Relaxed structures from a DFT study of Co on B's site in Al7BN8 (Cm)

They can include metastable forms and reference structures, such as a clean host or a free molecule. Learned potentials proposed many of the starting structures, and made any amorphous part.

A periodic cell (Al42B5CoN48, charge +2, net moment 2 μB), relaxed in HSE06:
96
Lattice="9.7657 0 0.0055 4.8829 -9.1373 0.0027 -0.0177 0 -10.5579" pbc="T T T"
Al 5 -6.08 -10.545
N 12.894 -6.097 -10.538
Al 9.877 -3.063 -10.545
N 8.008 -3.048 -10.536
N 3.121 -0.006 -10.532
Al 5.005 -0.002 -10.546
Al 2.462 -1.545 -9.755
Al 7.344 -7.624 -9.726
Al 12.257 -7.589 -9.672
Al 2.482 -4.62 -9.653
N 5.493 -1.552 -9.659
Al 7.371 -1.554 -9.675
N 5.48 -7.639 -9.637
N 10.372 -7.588 -9.647
N 10.367 -4.597 -9.625
N 5.481 -4.542 -9.63
Al 7.361 -4.525 -9.642
N 10.359 -1.506 -9.642
Al 4.902 -7.551 -7.886
N 7.994 -7.571 -7.877
Al 9.94 -7.584 -7.864
Al 4.946 -4.586 -7.86
Al 9.83 -4.563 -7.856
N 3.073 -1.583 -7.939
Al 5.034 -1.565 -7.888
Al 9.782 -1.598 -7.892
N 12.765 -7.499 -7.797
N 3.032 -4.748 -7.798
N 7.914 -4.407 -7.79
N 7.879 -1.654 -7.8
N 5.537 -6.095 -6.989
N 10.603 -6.075 -6.993
B 12.223 -6.083 -6.981
Al 7.364 -6.002 -6.951
Al 2.482 -3.149 -6.98
N 5.712 -3.065 -7.004
B 7.335 -3.052 -6.985
N 10.42 -3.049 -6.99
Co 2.602 -0.075 -6.994
N 0.695 -0.008 -7.008
N 5.481 -0.012 -6.99
Al 7.365 -0.011 -6.978
N 12.743 -6.088 -5.405
N 7.855 -3.036 -5.407
Al 4.87 -6.083 -5.271
N 3.128 -3.033 -5.267
Al 5.012 -3.049 -5.251
Al 9.753 -3.044 -5.27
Al 4.965 -9.131 -5.184
N 7.887 -9.088 -5.206
Al 9.836 -9.123 -5.219
N 12.867 -9.133 -5.246
N 8.011 -6.077 -5.242
Al 9.894 -6.075 -5.243
N 5.496 -4.592 -4.357
Al 2.495 -4.541 -4.362
N 10.38 -4.531 -4.353
N 5.484 -7.579 -4.341
N 10.387 -7.615 -4.341
Al 12.267 -7.625 -4.345
Al 7.354 -7.498 -4.27
Al 7.376 -4.578 -4.349
Al 2.473 -1.615 -4.287
N 5.494 -1.504 -4.348
Al 7.379 -1.498 -4.346
N 10.373 -1.545 -4.343
Al 4.946 -7.62 -2.554
Al 9.849 -7.592 -2.558
Al 4.957 -4.555 -2.578
Al 9.84 -4.577 -2.574
Al 4.964 -1.536 -2.563
Al 9.835 -1.515 -2.554
N 12.801 -7.747 -2.509
N 7.927 -7.461 -2.476
N 7.921 -4.698 -2.511
N 3.037 -4.439 -2.527
N 3.045 -1.661 -2.493
N 7.921 -1.389 -2.511
N 5.551 -9.135 -1.712
Al 7.388 -9.133 -1.706
N 10.596 -9.133 -1.736
N 5.717 -6.085 -1.735
B 7.34 -6.073 -1.714
N 10.433 -6.081 -1.708
Al 12.269 -6.09 -1.702
B 2.457 -3.084 -1.72
N 10.599 -3.05 -1.734
N 5.551 -3.049 -1.718
Al 7.386 -3.048 -1.701
B 7.339 0.001 -1.726
N 2.982 -3.082 -0.162
N 7.866 -6.069 -0.13
N 7.863 -0.002 -0.135
Al 9.766 -6.081 -0.001
Al 4.884 -3.059 -0.013
Al 9.757 -0.003 -0.002

A periodic cell (Al42B5CoN48, charge +1, net moment 1 μB), relaxed in HSE06:
96
Lattice="9.7657 0 0.0055 4.8829 -9.1373 0.0027 -0.0177 0 -10.5579" pbc="T T T"
Al 4.999 -6.084 -10.541
N 12.893 -6.096 -10.534
Al 9.881 -3.057 -10.541
N 8.01 -3.045 -10.537
N 3.118 -0.003 -10.518
Al 5.003 -0.001 -10.538
Al 7.354 -7.609 -9.702
Al 12.252 -7.587 -9.661
N 5.494 -1.553 -9.656
Al 7.37 -1.553 -9.665
Al 2.471 -1.543 -9.713
N 5.48 -7.635 -9.634
N 10.373 -7.586 -9.647
Al 2.481 -4.618 -9.649
N 10.364 -4.597 -9.626
N 5.48 -4.542 -9.629
Al 7.362 -4.521 -9.643
N 10.362 -1.505 -9.636
Al 4.908 -7.561 -7.874
Al 9.898 -7.577 -7.867
N 7.974 -7.529 -7.87
Al 4.943 -4.583 -7.855
Al 9.826 -4.558 -7.853
N 3.089 -1.629 -7.906
Al 5.006 -1.568 -7.88
Al 9.792 -1.582 -7.875
N 12.768 -7.497 -7.797
N 3.029 -4.757 -7.796
N 7.912 -4.389 -7.792
N 7.885 -1.647 -7.8
Co 2.575 -0.013 -7.056
N 5.535 -6.088 -6.987
N 10.599 -6.076 -6.997
B 12.22 -6.091 -6.992
Al 7.368 -5.991 -6.963
Al 2.485 -3.148 -6.979
N 5.716 -3.063 -7.002
N 10.418 -3.052 -6.986
B 7.336 -3.045 -6.995
N 0.7 -0.005 -7.016
N 5.478 -0.006 -7
Al 7.357 -0.005 -6.981
N 12.743 -6.096 -5.399
N 7.859 -3.038 -5.401
Al 4.872 -6.087 -5.27
N 3.129 -3.05 -5.259
Al 5.011 -3.05 -5.252
Al 9.754 -3.047 -5.269
Al 4.972 -9.134 -5.207
N 7.901 -9.12 -5.224
Al 9.819 -9.132 -5.233
N 12.869 -9.136 -5.249
N 8.013 -6.078 -5.246
Al 9.894 -6.082 -5.246
N 5.497 -4.594 -4.354
Al 7.378 -4.583 -4.353
Al 2.496 -4.547 -4.36
N 10.381 -4.538 -4.352
Al 7.38 -1.498 -4.351
N 5.487 -7.584 -4.345
N 10.385 -7.623 -4.342
Al 12.264 -7.635 -4.348
Al 7.362 -7.523 -4.301
Al 2.478 -1.604 -4.313
N 5.499 -1.507 -4.348
N 10.37 -1.548 -4.346
Al 4.953 -7.623 -2.561
Al 9.847 -7.597 -2.562
Al 4.959 -4.558 -2.577
Al 9.842 -4.579 -2.575
Al 4.963 -1.538 -2.567
Al 9.837 -1.514 -2.56
N 12.804 -7.749 -2.508
N 7.926 -7.467 -2.486
N 7.924 -4.694 -2.516
N 3.041 -4.443 -2.524
N 3.042 -1.664 -2.498
N 7.921 -1.388 -2.511
Al 7.39 -9.136 -1.696
N 10.594 -9.136 -1.733
N 5.715 -6.087 -1.734
B 7.344 -6.077 -1.712
N 10.434 -6.085 -1.71
Al 12.272 -6.091 -1.699
B 2.461 -3.066 -1.719
N 5.551 -3.05 -1.717
Al 7.388 -3.045 -1.701
N 10.597 -3.049 -1.734
N 0.669 0.001 -1.713
B 7.342 0 -1.72
N 2.983 -3.077 -0.155
N 7.866 -6.067 -0.137
N 7.869 0 -0.129
Al 9.767 -6.084 -0.002
Al 4.885 -3.055 -0.009
Al 0 -0.001 -0.002

A periodic cell (Al42B5CoN48, charge +1, net moment 3 μB), relaxed in HSE06:
96
Lattice="9.7657 0 0.0055 4.8829 -9.1373 0.0027 -0.0177 0 -10.5579" pbc="T T T"
Al 5 -6.08 -10.546
N 12.894 -6.094 -10.535
Al 9.882 -3.06 -10.543
N 8.01 -3.045 -10.538
N 3.119 -0.001 -10.529
Al 5.001 0 -10.543
Al 7.359 -7.602 -9.718
N 10.382 -7.588 -9.655
Al 12.255 -7.587 -9.669
N 5.496 -1.551 -9.658
Al 7.37 -1.552 -9.671
Al 2.473 -1.536 -9.721
N 5.48 -7.634 -9.643
Al 2.482 -4.615 -9.648
N 10.366 -4.597 -9.626
N 5.483 -4.542 -9.629
Al 7.365 -4.523 -9.645
N 10.36 -1.505 -9.641
Al 9.891 -7.577 -7.88
Al 4.903 -7.547 -7.89
N 7.973 -7.53 -7.927
Al 4.946 -4.581 -7.857
Al 9.828 -4.559 -7.854
N 3.085 -1.604 -7.928
Al 5.007 -1.559 -7.883
Al 9.78 -1.593 -7.888
N 12.765 -7.494 -7.799
N 3.03 -4.75 -7.793
N 7.912 -4.388 -7.79
N 7.875 -1.645 -7.801
Co 7.466 -9.132 -6.983
N 5.539 -6.091 -6.992
N 10.597 -6.078 -7
B 12.219 -6.086 -6.989
Al 7.375 -6.007 -6.978
Al 2.49 -3.129 -6.981
N 5.712 -3.06 -7.004
B 7.335 -3.049 -6.995
N 10.42 -3.048 -6.99
N 0.649 -0.005 -7.016
N 5.468 0 -6.988
Al 7.35 0 -6.977
N 12.745 -6.095 -5.401
N 7.861 -3.042 -5.405
Al 4.877 -6.09 -5.274
N 8.012 -6.091 -5.254
Al 5.011 -3.051 -5.251
N 3.129 -3.046 -5.258
Al 9.758 -3.049 -5.271
Al 9.895 -6.087 -5.248
Al 0.087 -0.001 -5.185
Al 4.922 0.001 -5.214
N 7.986 -0.001 -5.25
N 3.005 0 -5.147
N 5.497 -4.597 -4.359
Al 7.378 -4.591 -4.362
Al 2.496 -4.545 -4.364
N 10.38 -4.541 -4.356
Al 7.38 -1.504 -4.35
N 5.487 -7.585 -4.341
N 10.386 -7.624 -4.339
Al 12.263 -7.634 -4.348
Al 7.367 -7.527 -4.281
Al 2.483 -1.61 -4.284
N 10.369 -1.554 -4.338
N 5.502 -1.513 -4.343
Al 4.954 -7.62 -2.557
Al 9.848 -7.594 -2.558
Al 4.962 -4.559 -2.579
Al 9.844 -4.58 -2.577
Al 4.965 -1.544 -2.562
Al 9.837 -1.519 -2.554
N 12.805 -7.749 -2.51
N 7.928 -7.458 -2.477
N 7.926 -4.693 -2.525
N 3.043 -4.445 -2.527
N 3.045 -1.679 -2.48
N 7.923 -1.389 -2.512
N 5.717 -6.085 -1.735
B 7.351 -6.073 -1.713
N 10.438 -6.083 -1.71
Al 12.274 -6.089 -1.701
B 2.467 -3.066 -1.715
N 5.555 -3.054 -1.713
N 10.6 -3.053 -1.732
Al 7.391 -3.049 -1.704
N 0.671 0 -1.717
Al 2.51 0 -1.704
N 5.713 0 -1.738
B 7.343 -0.001 -1.724
N 2.982 -3.079 -0.152
N 7.866 -6.06 -0.149
N 7.87 -0.001 -0.135
Al 9.767 -6.083 -0.004
Al 4.883 -3.056 -0.007
Al 0.001 -0.001 -0.007

A periodic cell (Al42B5CoN48, charge +1, net moment 5 μB), relaxed in DD-RSH-CAM with forces of up to 0.26 eV/Å left:
96
Lattice="9.7657 0 0.0055 4.8829 -9.1373 0.0027 -0.0177 0 -10.5579" pbc="T T T"
Al 4.999 -6.081 -10.544
N 12.893 -6.094 -10.536
Al 9.882 -3.057 -10.541
N 8.01 -3.044 -10.538
N 3.118 0 -10.528
Al 5.003 0 -10.54
Al 7.36 -7.604 -9.716
N 10.38 -7.586 -9.656
Al 12.251 -7.586 -9.67
Al 2.481 -4.618 -9.65
N 5.496 -1.551 -9.659
Al 7.367 -1.552 -9.672
Al 2.477 -1.535 -9.719
N 5.483 -7.631 -9.637
N 10.366 -4.596 -9.627
N 5.484 -4.542 -9.63
Al 7.364 -4.521 -9.647
N 10.366 -1.506 -9.633
Al 4.884 -7.552 -7.886
N 7.984 -7.551 -7.905
Al 9.909 -7.583 -7.878
Al 4.946 -4.583 -7.857
Al 9.83 -4.555 -7.854
N 3.101 -1.588 -7.907
Al 5.027 -1.555 -7.88
Al 9.765 -1.586 -7.883
N 12.757 -7.487 -7.802
N 3.029 -4.74 -7.796
N 7.913 -4.399 -7.793
N 7.871 -1.651 -7.805
Co 7.437 -9.135 -7.011
N 5.537 -6.094 -6.995
N 10.593 -6.075 -7
B 12.214 -6.085 -6.992
Al 7.371 -6.007 -6.973
Al 2.487 -3.131 -6.976
N 5.71 -3.063 -7.004
B 7.331 -3.053 -6.995
N 10.419 -3.043 -6.992
N 0.621 -0.001 -7.014
N 5.495 0 -6.991
Al 7.366 0 -6.975
N 12.747 -6.094 -5.399
N 7.864 -3.044 -5.402
Al 4.877 -6.092 -5.274
N 8.009 -6.092 -5.253
Al 5.01 -3.051 -5.25
N 3.126 -3.046 -5.255
Al 9.759 -3.046 -5.271
Al 9.893 -6.087 -5.247
Al 0.066 0 -5.194
N 3.032 -0.001 -5.186
Al 4.942 0 -5.222
N 7.974 0 -5.239
N 5.495 -4.597 -4.359
Al 7.376 -4.592 -4.361
Al 2.493 -4.546 -4.363
N 10.378 -4.541 -4.356
N 5.488 -7.59 -4.344
N 10.385 -7.622 -4.339
Al 12.258 -7.633 -4.347
Al 7.366 -7.535 -4.288
Al 2.483 -1.604 -4.291
N 5.503 -1.515 -4.342
Al 7.375 -1.505 -4.349
N 10.371 -1.547 -4.341
Al 4.956 -7.622 -2.559
Al 9.85 -7.595 -2.56
Al 4.963 -4.558 -2.58
Al 9.846 -4.58 -2.577
Al 4.966 -1.543 -2.564
Al 9.839 -1.516 -2.556
N 12.808 -7.745 -2.51
N 7.928 -7.466 -2.483
N 7.927 -4.692 -2.524
N 3.044 -4.446 -2.526
N 3.045 -1.672 -2.486
N 7.926 -1.393 -2.512
N 5.715 -6.086 -1.733
B 7.349 -6.076 -1.713
N 10.437 -6.083 -1.71
Al 12.272 -6.09 -1.7
B 2.466 -3.064 -1.715
N 5.554 -3.053 -1.713
N 10.598 -3.051 -1.73
Al 7.389 -3.049 -1.703
N 0.67 0 -1.713
Al 2.507 0 -1.702
N 5.712 0 -1.736
B 7.344 -0.001 -1.722
N 7.869 -6.064 -0.143
N 2.986 -3.075 -0.146
N 7.875 -0.001 -0.129
Al 9.769 -6.083 -0.005
Al 4.886 -3.055 -0.007
Al 0.003 0 -0.002

A periodic cell (Al42B5CoN48, net moment 4 μB), relaxed in DD-RSH-CAM:
96
Lattice="9.7657 0 0.0055 4.8829 -9.1373 0.0027 -0.0177 0 -10.5579" pbc="T T T"
Al -0.004 0 -10.556
Al 5.002 -6.085 -10.538
N 12.896 -6.091 -10.536
Al 9.884 -3.054 -10.536
N 8.012 -3.047 -10.538
N 3.119 0 -10.524
Al 5.003 0 -10.54
Al 7.369 -7.596 -9.695
N 10.393 -7.588 -9.667
Al 12.256 -7.585 -9.665
N 5.507 -1.55 -9.669
Al 7.371 -1.553 -9.668
Al 2.484 -1.542 -9.704
N 5.483 -7.633 -9.632
Al 2.483 -4.615 -9.647
N 10.366 -4.596 -9.627
N 5.484 -4.542 -9.629
Al 7.366 -4.523 -9.643
N 10.364 -1.506 -9.63
Al 4.885 -7.586 -7.863
Al 9.895 -7.574 -7.886
N 8.016 -7.506 -7.937
Al 4.946 -4.591 -7.853
Al 9.828 -4.549 -7.85
N 3.125 -1.633 -7.946
Al 5.008 -1.564 -7.889
Al 9.765 -1.557 -7.862
N 12.747 -7.484 -7.803
N 3.029 -4.747 -7.796
N 7.911 -4.391 -7.792
N 7.861 -1.654 -7.806
N 5.54 -6.101 -6.995
N 10.597 -6.069 -6.999
B 12.212 -6.088 -7.001
Al 7.382 -6.024 -6.991
Al 2.498 -3.115 -6.995
N 5.712 -3.069 -7.003
B 7.327 -3.05 -7.004
N 10.422 -3.039 -6.993
N 0.578 -0.005 -7.009
Co 2.542 -0.004 -7.006
N 5.475 -0.001 -6.989
Al 7.354 -0.001 -6.973
N 12.751 -6.095 -5.398
N 7.867 -3.043 -5.401
Al 4.881 -6.096 -5.276
N 8.006 -6.095 -5.255
Al 9.889 -6.089 -5.251
N 3.123 -3.041 -5.259
Al 5.006 -3.049 -5.254
Al 9.763 -3.042 -5.274
Al 0.055 -0.001 -5.227
Al 4.918 0 -5.21
N 7.953 0 -5.23
N 7.922 -9.132 -5.123
N 5.497 -4.596 -4.361
Al 7.378 -4.594 -4.368
Al 2.496 -4.543 -4.371
N 10.38 -4.541 -4.358
N 5.482 -7.593 -4.344
Al 7.369 -7.55 -4.289
N 10.389 -7.615 -4.334
Al 12.256 -7.632 -4.345
Al 2.487 -1.583 -4.295
N 5.507 -1.522 -4.338
Al 7.374 -1.506 -4.348
N 10.366 -1.545 -4.342
Al 4.956 -7.624 -2.564
Al 9.847 -7.591 -2.561
Al 4.963 -4.561 -2.583
Al 9.846 -4.577 -2.58
Al 4.964 -1.546 -2.565
Al 9.84 -1.513 -2.561
N 12.807 -7.744 -2.504
N 7.926 -7.458 -2.475
N 7.928 -4.689 -2.528
N 3.046 -4.449 -2.532
N 3.042 -1.678 -2.48
N 7.925 -1.393 -2.507
N 5.713 -6.087 -1.732
B 7.353 -6.079 -1.709
N 10.438 -6.08 -1.711
Al 12.275 -6.088 -1.7
B 2.47 -3.059 -1.714
N 5.555 -3.057 -1.714
Al 7.391 -3.049 -1.702
N 10.596 -3.05 -1.73
N 0.673 0 -1.714
Al 2.51 0 -1.696
N 5.712 0 -1.738
B 7.347 0 -1.717
N 2.986 -3.08 -0.155
N 7.869 -6.06 -0.149
N 7.883 -0.001 -0.128
Al 9.77 -6.085 -0.003
Al 4.887 -3.054 -0.006

A periodic cell (Al42B5CoN48, charge -1, net moment 3 μB), relaxed in DD-RSH-CAM with forces of up to 0.15 eV/Å left:
96
Lattice="9.7657 0 0.0055 4.8829 -9.1373 0.0027 -0.0177 0 -10.5579" pbc="T T T"
Al 0.003 0 -10.551
Al 5.004 -6.084 -10.537
N 12.897 -6.087 -10.535
N 8.015 -3.05 -10.538
Al 9.887 -3.053 -10.533
N 3.117 -0.001 -10.522
Al 5.002 -0.001 -10.54
Al 7.377 -7.584 -9.69
N 10.404 -7.592 -9.675
Al 12.259 -7.583 -9.664
Al 2.495 -1.555 -9.692
Al 7.377 -1.555 -9.668
N 5.521 -1.546 -9.678
N 5.483 -7.628 -9.635
Al 2.483 -4.612 -9.64
N 10.364 -4.599 -9.625
N 5.482 -4.54 -9.627
Al 7.366 -4.525 -9.637
N 10.367 -1.509 -9.632
N 8.042 -7.402 -7.989
N 3.16 -1.735 -7.991
Al 4.874 -7.589 -7.861
Al 9.878 -7.569 -7.891
Al 4.996 -1.569 -7.894
Al 9.758 -1.548 -7.858
N 12.731 -7.475 -7.806
N 3.022 -4.764 -7.791
Al 4.937 -4.586 -7.849
Al 9.821 -4.553 -7.846
N 7.905 -4.374 -7.788
N 7.849 -1.664 -7.81
N 5.536 -6.096 -6.999
N 10.6 -6.069 -6.997
B 12.209 -6.094 -7.009
Al 7.383 -6.018 -6.998
Al 2.501 -3.12 -7.002
N 5.717 -3.07 -7.001
B 7.326 -3.045 -7.012
N 10.42 -3.042 -6.997
N 0.471 0.001 -7.022
Co 2.532 0 -7.021
N 5.478 -0.001 -6.993
Al 7.367 -0.002 -6.968
N 12.756 -6.097 -5.39
N 7.875 -3.041 -5.393
Al 4.885 -6.101 -5.281
N 8.005 -6.093 -5.252
Al 9.888 -6.091 -5.254
N 3.124 -3.044 -5.256
Al 5.006 -3.048 -5.257
Al 9.769 -3.037 -5.278
Al 0.052 -0.001 -5.245
Al 4.912 -0.001 -5.205
N 7.943 0 -5.214
N 3.082 -0.001 -5.023
N 5.496 -4.598 -4.361
Al 7.377 -4.593 -4.373
Al 2.495 -4.544 -4.377
N 10.379 -4.54 -4.359
N 5.48 -7.594 -4.343
Al 7.376 -7.566 -4.291
N 10.397 -7.606 -4.329
Al 12.256 -7.632 -4.343
Al 2.493 -1.573 -4.293
N 5.515 -1.532 -4.332
Al 7.373 -1.506 -4.346
N 10.363 -1.543 -4.34
Al 4.961 -7.626 -2.565
Al 9.843 -7.589 -2.564
Al 4.964 -4.561 -2.584
Al 9.847 -4.577 -2.583
Al 4.959 -1.549 -2.567
Al 9.844 -1.512 -2.562
N 12.81 -7.744 -2.499
N 7.922 -7.444 -2.465
N 7.93 -4.679 -2.534
N 3.047 -4.459 -2.538
N 3.039 -1.695 -2.468
N 7.928 -1.394 -2.502
N 5.712 -6.085 -1.733
B 7.357 -6.077 -1.708
N 10.437 -6.079 -1.709
Al 12.274 -6.089 -1.696
B 2.474 -3.062 -1.712
N 5.554 -3.058 -1.712
N 10.594 -3.053 -1.73
Al 7.39 -3.049 -1.699
N 0.677 0 -1.713
Al 2.515 0 -1.697
N 5.71 0 -1.74
B 7.35 -0.001 -1.716
N 7.867 -6.05 -0.163
N 2.984 -3.089 -0.167
N 7.889 0 -0.129
Al 9.767 -6.09 0.002
Al 4.884 -3.048 -0.001

A periodic cell (Al42B5CoN48, charge -2, net moment 2 μB), relaxed in DD-RSH-CAM with forces of up to 0.13 eV/Å left:
96
Lattice="9.7657 0 0.0055 4.8829 -9.1373 0.0027 -0.0177 0 -10.5579" pbc="T T T"
Al 4.853 -3.039 -10.552
Al 5.003 -6.08 -10.536
Al 9.735 -6.1 -10.549
N 12.894 -6.079 -10.531
N 8.011 -3.059 -10.535
Al 9.885 -3.059 -10.533
Al 0.005 0 -10.549
N 3.127 0 -10.541
Al 5.007 -0.001 -10.542
Al 7.368 -7.612 -9.66
N 10.417 -7.596 -9.682
Al 12.266 -7.581 -9.659
Al 7.383 -1.557 -9.662
Al 2.486 -1.525 -9.662
N 5.534 -1.542 -9.685
N 5.472 -7.623 -9.641
Al 2.48 -4.6 -9.633
N 10.358 -4.604 -9.622
N 5.476 -4.535 -9.625
Al 7.363 -4.538 -9.63
N 10.355 -1.514 -9.639
N 8.091 -7.294 -8.036
N 3.207 -1.839 -8.035
Al 4.888 -7.596 -7.857
Al 9.884 -7.571 -7.892
Al 5.003 -1.569 -7.896
Al 9.772 -1.54 -7.855
N 12.732 -7.462 -7.807
N 3.021 -4.778 -7.784
Al 4.933 -4.579 -7.844
Al 9.814 -4.56 -7.84
N 7.903 -4.359 -7.781
N 7.85 -1.673 -7.811
Co 2.554 -0.011 -7.122
N 5.536 -6.09 -6.995
N 10.606 -6.07 -6.991
B 12.21 -6.097 -7.018
Al 7.384 -6.013 -6.998
Al 2.5 -3.127 -7.001
N 5.723 -3.069 -6.994
B 7.327 -3.041 -7.022
N 10.419 -3.047 -6.994
N 0.388 0.001 -7.019
N 5.5 -0.001 -6.992
Al 7.401 0 -6.967
N 12.759 -6.099 -5.381
N 7.877 -3.037 -5.385
Al 4.884 -6.102 -5.279
Al 9.886 -6.091 -5.255
N 3.122 -3.051 -5.251
Al 5.004 -3.049 -5.258
Al 9.768 -3.037 -5.276
N 8.004 -6.087 -5.249
Al 0.063 0 -5.25
Al 4.895 0 -5.214
N 7.941 0 -5.197
N 3.088 0 -4.976
N 5.499 -4.597 -4.358
Al 7.381 -4.589 -4.371
Al 2.498 -4.549 -4.372
N 10.382 -4.542 -4.354
N 5.479 -7.591 -4.339
Al 7.376 -7.571 -4.3
N 10.4 -7.603 -4.33
Al 12.257 -7.632 -4.339
Al 2.493 -1.567 -4.3
N 5.517 -1.535 -4.335
Al 7.374 -1.506 -4.341
N 10.362 -1.547 -4.338
Al 4.96 -7.623 -2.566
Al 9.834 -7.59 -2.57
Al 4.959 -4.562 -2.583
Al 9.841 -4.576 -2.58
Al 4.952 -1.549 -2.574
Al 9.844 -1.514 -2.563
N 12.809 -7.745 -2.491
N 7.916 -7.432 -2.465
N 7.927 -4.671 -2.534
N 3.044 -4.465 -2.536
N 3.034 -1.705 -2.467
N 7.928 -1.393 -2.494
N 5.705 -6.082 -1.733
B 7.356 -6.084 -1.701
N 10.432 -6.08 -1.706
Al 12.27 -6.09 -1.691
B 2.473 -3.054 -1.703
N 5.549 -3.057 -1.71
N 10.588 -3.055 -1.73
Al 7.387 -3.048 -1.695
N 0.676 0.001 -1.716
Al 2.516 0 -1.709
N 5.709 0 -1.746
B 7.35 -0.001 -1.713
N 7.855 -6.057 -0.169
N 2.973 -3.08 -0.171
N 7.895 0 -0.129

A periodic cell (Al42B5CoN48, charge -3, net moment 3 μB), relaxed in DD-RSH-CAM with forces of up to 0.10 eV/Å left:
96
Lattice="9.7657 0 0.0055 4.8829 -9.1373 0.0027 -0.0177 0 -10.5579" pbc="T T T"
Al 4.847 -3.04 -10.551
Al 4.882 -9.135 -10.547
N 8.001 -9.134 -10.527
Al 5 -6.08 -10.544
N 8.002 -3.062 -10.527
Al 9.877 -3.051 -10.532
Al 4.997 -0.007 -10.538
Al 7.369 -7.609 -9.656
N 10.414 -7.598 -9.69
Al 12.266 -7.584 -9.695
Al 2.483 -4.6 -9.669
N 5.528 -1.547 -9.674
N 5.473 -7.62 -9.64
N 10.358 -4.601 -9.634
N 5.48 -4.538 -9.625
Al 7.367 -4.546 -9.628
Al 7.377 -1.565 -9.645
Al 2.484 -1.517 -9.638
N 10.352 -1.51 -9.631
N 8.083 -7.308 -8.025
N 3.2 -1.817 -8.001
Al 4.884 -7.59 -7.858
Al 9.885 -7.571 -7.899
Al 9.815 -4.561 -7.851
Al 5.001 -1.561 -7.884
N 12.734 -7.469 -7.849
N 3.018 -4.767 -7.826
Al 4.928 -4.581 -7.846
N 7.901 -4.364 -7.776
N 7.852 -1.678 -7.794
Al 9.772 -1.543 -7.849
Co 2.545 0 -7.124
N 5.272 -9.134 -7.015
N 10.39 -9.132 -6.989
Al 12.293 -9.122 -6.96
N 5.533 -6.088 -6.988
N 10.598 -6.067 -7.015
B 12.219 -6.094 -7.046
Al 7.379 -6.018 -6.987
Al 2.502 -3.137 -6.993
N 5.723 -3.068 -6.993
N 10.419 -3.051 -6.995
B 7.33 -3.041 -7.012
N 12.743 -6.1 -5.512
N 7.886 -3.035 -5.382
Al 4.857 -6.103 -5.258
Al 9.903 -6.092 -5.262
Al 5.002 -3.048 -5.253
Al 9.782 -3.043 -5.27
Al 4.946 -9.136 -5.241
Al 9.794 -9.13 -5.208
N 12.827 -9.116 -5.185
N 8.014 -6.086 -5.246
N 3.122 -3.073 -5.24
N 3.099 -0.005 -4.983
N 5.506 -4.588 -4.362
Al 7.383 -4.59 -4.364
N 10.393 -4.548 -4.355
N 5.491 -7.6 -4.346
Al 7.382 -7.575 -4.298
N 10.415 -7.598 -4.331
Al 12.293 -7.57 -4.304
Al 2.53 -4.609 -4.337
Al 2.498 -1.574 -4.297
N 5.518 -1.534 -4.332
Al 7.377 -1.494 -4.337
N 10.365 -1.547 -4.336
Al 4.913 -7.597 -2.579
Al 9.853 -7.597 -2.57
Al 4.913 -4.588 -2.595
Al 9.86 -4.57 -2.578
Al 4.941 -1.559 -2.57
Al 9.835 -1.503 -2.559
N 7.929 -7.432 -2.464
N 7.938 -4.683 -2.529
N 3.009 -4.326 -2.471
N 3.026 -1.664 -2.46
N 7.922 -1.437 -2.49
N 12.778 -7.876 -2.431
Al 12.31 -6.09 -1.796
N 5.55 -9.118 -1.714
Al 7.391 -9.118 -1.701
N 5.723 -6.082 -1.725
B 7.364 -6.085 -1.704
N 10.45 -6.081 -1.72
N 5.538 -3.075 -1.711
Al 7.377 -3.073 -1.692
B 2.477 -3.027 -1.697
N 10.569 -3.03 -1.72
N 5.692 -0.026 -1.734
B 7.349 -0.037 -1.704
N 7.867 -6.06 -0.168
N 2.967 -3.049 -0.149
N 7.89 -0.032 -0.106
Al 9.769 -6.101 -0.007
N 12.912 -6.081 -0.022
